Simulation summary

r2SCAN+rVV10 run on Ti on Mo's site beside a vacancy of Te in free-standing monolayer 2H-MoTe2 (remark: a lower bound, as the guest's own compounds aren't counted; not checked against measurements) finished: neutral-state formation energy at Mo-rich chemical potentials, with hexagonal close-packed titanium as the Ti source = 1.16 eV, neutral-state formation energy at Te-rich chemical potentials, with hexagonal close-packed titanium as the Ti source = 0.83 eV
hybrid DFT (HSE06) run on S-substitutional Pt in freestanding ML 1T-HfS2 (remark: a hybrid suits the metal reservoir poorly; not checked against measurements) finished: ΔHf of the neutral defect vs. fcc Pt and α-S = 2.23 eV
r2SCAN+rVV10 run on Pb on Mo's site in free-standing monolayer 2H-MoS2 (remark: the same atoms are lower as another defect; not checked against measurements) finished: neutral defect formation energy E_f with respect to fcc lead and bcc molybdenum = 6.75 eV
rev-vdW-DF2 run on an adatom of W on free-standing monolayer WSe2 (2H) under 4% biaxial tension (remark: the adatom has sunk in, nearly as a split interstitial; the same atoms are lower as another defect; not checked against measurements) finished: defect formation energy in the neutral charge state, with the W chemical potential set by bcc W = 5.13 eV, E_f (q = 0, W-rich) = 5.13 eV, E_f (q = 0, Se-rich) = 6.49 eV